Computed values

Calculations on Rb2Ag2SrBr6 [C2/m] with r²SCAN+rVV10 yield a distance to the next valence band of 0.11 eV.

Calculations on O6 Pd1 Sr2 U1 [C2/m] with DFT (r2SCAN) yield a distance to the next valence band of 0.11 eV.